Ca2ScIn3O8 [Cm, #8] by DFT (r2SCAN) => E_mix (ref. CaSc2O4 and CaIn2O4, both Cmcm) 8.863 meV atom⁻¹